CCC(CH2)CO/Ru(10-15) | rev-vdW-DF2 | d_min(C–Ru), adsorbate C to surface Ru: 2.04 Å | d_min(O–Ru), adsorbate O to surface Ru: 2.08 Å | longest C–C bond in the adsorbed species: 1.49 Å | largest C-H bond length inside the adsorbate: 1.10 Å | internal C-O bond length of the adsorbate: 1.29 Å